First-principles data

Formula; Symmetry; System; Functional; Remark; Energy of substitution [eV]
NiAu3; C2/m; Pd substituting for Ni, 1 in 8; MACE-MPA-0 (machine-learned potential); -; -0.6
KBe2BO3F2; R32, No. 155; Ba on the K site, 1 in 4; r2SCAN meta-GGA; -; 1.0
double perovskite Ba2YSbO6; -; Sn on the Sb site, 1 in 4; r²SCAN+rVV10; -; 2.1
chalcopyrite-type CuPN2; -; vanadium on the P site, 1 in 10; r2SCAN meta-GGA; -; -1.4
MgNiSi; P4/nmm, No. 129; Al on the Ni site, 1 in 8; DFT-LDA; doubtful: it includes the strain energy of another functional's geometry; 0.9
MoCr2; Fd-3m, No. 227; Co on the Cr site, 1 in 16; r²SCAN-L; -; -0.2
rhombohedral potassium niobate; -; Cs on the K site, 1 in 9; MS0; doubtful: it includes the strain energy of another functional's geometry; 1.4
layered perovskite distrontium ruthenate; I4/mmm, No. 139; P on the O site (next to 1 Ru), 1 in 20; DFT (PBEsol); -; 5.2
MoCu3Te4; P-43m; Se substituting for Te, 1 in 16; DFT (PBEsol); -; -0.4
ZrAu; P4/mmm; Li substituting for Au, 1 in 16; r2SCAN meta-GGA; -; 1.2
brownmillerite dicalcium aluminate; -; Ga on the Al site (6-fold site), 1 in 8; AM05; doubtful: it includes the strain energy of another functional's geometry; 2.9
Sb2STe2; Cm, No. 8; Br on the S site (3-fold site), 1 in 6; r²SCAN+D3(BJ); -; -0.4
SrSn2Te3; Pmc21, No. 26; Ge on the Sn site (6-fold site), 1 in 8; N12; doubtful: it includes the strain energy of another functional's geometry; 0.4
K3Zn2F7; I4/mmm, No. 139; Rb on the K site (12-fold site), 1 in 6; OFR2; doubtful: it includes the strain energy of another functional's geometry; 0.1
Sr8Pd5Au; I-4, No. 82; Ca on the Sr site (next to 1 Au and 2 Pd), 1 in 16; MACE-MPA-0 (machine-learned potential); -; 0.0
alpha-Al2O3; R-3c; P substituting for Al, 1 in 16; vdW-DF2; doubtful: it includes the strain energy of another functional's geometry; 7.6
KNa2YCl6; R3, No. 146; O on the Cl site (site 1 of 2), 1 in 18; DFT (PBEsol); -; 2.3
MgInAlSe4; I-4, No. 82; Ge on the Al site, 1 in 8; MACE-MPA-0 (machine-learned potential); -; 1.9
Ca3MgN; Pm-3m, No. 221; Pb on the Mg site, 1 in 8; r2SCAN meta-GGA; -; -2.2
Mg4Sc3Ag; P4/mmm, No. 123; Hf on the Sc site (14-fold site), 1 in 12; SevenNet-0 (machine-learned potential); -; 0.6
HfZn3Ga3; R-3m; Sn substituting for Ga, 1 in 12; PET-MAD-S 1.6 (machine-learned potential); -; 0.3
hcp Co; P63/mmc; Hf substituting for Co, 1 in 36; DFT-LDA; doubtful: it includes the strain energy of another functional's geometry; -0.1
Ti2GaC MAX phase; -; Pt on the Ti site, 1 in 16; OFR2; doubtful: it includes the strain energy of another functional's geometry; 2.2
In3AlAs4; I-42m, No. 121; S on the As site, 1 in 16; DFT (PBEsol); -; -0.1
Hg2Zn5S6Te; R3m, No. 160; Br on the S site (site 2 of 6), 1 in 18; SevenNet-0 (machine-learned potential); -; -0.4
W2NCl8; P-1; F substituting for Cl (site 4 of 4), 1 in 24; r²SCAN+rVV10; -; -1.9
Si4Ge3Sn; C2, No. 5; Sb on the Sn site, 1 in 6; vdW-DF3-opt2; doubtful: it includes the strain energy of another functional's geometry; 0.4
MgRh2Pt; P4/mmm, No. 123; Ca on the Mg site, 1 in 8; HSE06 hybrid DFT; -; 0.7
Cr3C2; Cmcm; Mo substituting for Cr (site 2 of 2), 1 in 18; HSE06 hybrid DFT; -; -0.7
cubic trivanadium silicide; -; Ru on the vanadium site, 1 in 24; optB88-vdW; doubtful: it includes the strain energy of another functional's geometry; -0.9
EuMg2Sb2; P-3m1, No. 164; Yb on the Eu site, 1 in 6; r2SCAN meta-GGA; -; 0.4
Rh3GeBi2; Cm; Cd substituting for Bi, 1 in 12; HSE06 hybrid DFT; -; 0.5